amorphous multicomponent oxide with In, Ga and Zn cations in a mole ratio of 2:3:1, Zn atom (bonded to 5 O; 3.64 Å from the defect) at an O vacancy (charge 0; the missing O was bonded to 3 In; nearest metals In at 1.8 Å, In at 2.0 Å, In at 2.5 Å, Zn at 3.4 Å and Ga at 3.5 Å) by HSE06 on r2SCAN geometries (remark: such values missed their lab check; a learned potential made the glass) → ⁶⁷Zn C_Q 9.1 MHz
monoclinic zirconium(IV) oxide, hafnium–niobium defect pair (HfZr–NbZr), charge -1, spin 1, about C1 symmetry, nucleus: Nb with 7 O at 2.11 to 2.28 Å, part of the defect and with the most spin by PBEsol on HSE06 geometries → net spin within the atom's Voronoi cell 1.246 electrons
alpha-quartz silicon(IV) oxide [#154], magnesium–vacancy defect pair (MgSi–VO), spin magnetic moments of 0 and 1 μB in charge states 0 and -1, respectively, metastable in charge state 0 by r²SCAN (remark: it has rearranged away from the named sites; such values missed their lab check) → Franck–Condon shift dFC in charge state 0, from the geometry of charge state -1 2.14 eV, Franck–Condon shift dFC in charge state -1, from the geometry of charge state 0 2.84 eV
WBr5(ads) → WBr4(ads) + Br(ads) on WSi2(112) (tetragonal, Si termination, Cl precoverage 6.4 nm⁻²), A = 1.24 nm² by optB88-vdW//rev-vdW-DF2 (remark: the same calculation in rev-vdW-DF2 missed its lab check on clean surfaces' barriers; the surface itself rearranges; the layer rearranges into a higher form than its reference, and a lower one may exist; the layer has a lower arrangement that the search missed; may include a further rebuilding of the surface) → barrier height from the adsorbed reactant to the transition state 0.16 eV